First-principles data

[r2SCAN] Tl2Ga2S2TeSe (space group Pm) (remark: doubtful: it relaxed to a cell whose proportions differ from the given one's by over 8%): average volume per atom = 26.7 Å3/atom